DFT results

tetragonal zircon BiVO₄ (I4₁/amd, tetragonal) by LAK => formation energy from the elements -2.21 eV/atom
ThHfPd₆ (P6₃/mmc, hexagonal) by optB88-vdW (remark: doubtful: it includes the strain energy of another functional's geometry) => formation energy from the elements -0.88 eV/atom
FeSe (P4/nmm, tetragonal), ultrathin sheet, 1 ML by DFT-LDA (remark: doubtful: it includes the strain energy of another functional's geometry) => formation energy from the elements -0.31 eV/atom
Y₄C₄IBr₃, ultrathin sheet by PET-MAD-S 1.6 (machine-learned potential) => formation energy from the elements -1.33 eV/atom
tetragonal LaC2 (I4/mmm) by DFT-LDA => formation energy from the elements -0.04 eV/atom; vs measured: formation enthalpy = -17 kcal/mol, or -0.246 eV/atom (298 K)
CoNi₂PdGe₂Si₂ (Pm, monoclinic) by RPBE (remark: doubtful: it includes the strain energy of another functional's geometry) => formation energy from the elements -0.35 eV/atom
NaTlGeF₆ (F4̄3m, cubic) by PET-MAD-S 1.6 (machine-learned potential) => formation energy from the elements -2.70 eV/atom
matlockite-type CaHBr, ultrathin sheet, 1 ML by MACE-MPA-0 (machine-learned potential) (remark: doubtful: it includes the strain energy of another functional's geometry) => formation energy from the elements -1.44 eV/atom